Calculated properties

TlLu(CO3)2 (C2/c) / r²SCAN / mean Bader basin volume V_Bader of Tl: 28.7 Å³ / mean Bader basin volume V_Bader of Lu: 12.1 Å³ / mean Bader basin volume V_Bader of C: 3.2 Å³ / mean Bader basin volume V_Bader of O: 15.5 Å³
Zn₂WO₄ (C2/c) / GW (G0W0 from r2SCAN) / calculated electronic band gap: 2.3 eV
La₂YScO₆ (P2₁/c) / HSE / calculated electronic band gap: 6.1 eV
RuPd₂Pt₈ (C2/m) / r²SCAN / mean Bader basin volume V_Bader of Ru: 12.9 Å³ / mean Bader basin volume V_Bader of Pd: 13.9 Å³ / mean Bader basin volume V_Bader of Pt: 15.7 Å³